First-principles data

InIrSe3 (indium iridium selenide) (C2/m), temp. 600 K by r²SCAN => ω at 50% κph accumulation 33 cm^-1, ω at 90% κph accumulation 83 cm^-1
Rb2PtH6 (Fm-3m) by HSE06 => ε∞ 2.59, refractive index (RI) 1.61, optical anisotropy Δn 0.000, reflectance in the transparent region below the gap 0.054, optical polarizability 12.7 Å³ per formula unit